Simulation summary

[DFT-PBEsol] LiRhTe2 in P-3m1: compression modulus = 55 GPa
[EAM (force field)] MoPt2Ag in P4/mmm: compression modulus = 156 GPa
[Stillinger-Weber (force field)] Cd3ZnSe3Te in P3m1, no. 156: compression modulus = 54 GPa
[DFT-PBEsol] BaAu2AgZn2 in P-3m1, no. 164: compression modulus = 70 GPa
[DFT-PBEsol] LaAgMgIn4 in P4/mmm, no. 123: compression modulus = 59 GPa
[DFT-PBEsol] BaGeP in P-6m2, no. 187: compression modulus = 48 GPa
[DFT-PBEsol] Mg3VO4 in P2/c: compression modulus = 167 GPa
[PET-MAD-S 1.6 (machine-learned potential)] Ga2AlN3 in P-3m1, no. 164: compression modulus = 255 GPa
[PET-OMAD-S (machine-learned potential)] PdPt2Te6 in R-3, no. 148: compression modulus = 73 GPa
[hybrid DFT (HSE06)] YAu2Al2 in I4/mmm, no. 139: compression modulus = 108 GPa
[DFT-PBEsol] Na2TlBiIBr5 in P1, no. 1: compression modulus = 16 GPa
[DFT-PBEsol] ScTiN in P3m1: compression modulus = 131 GPa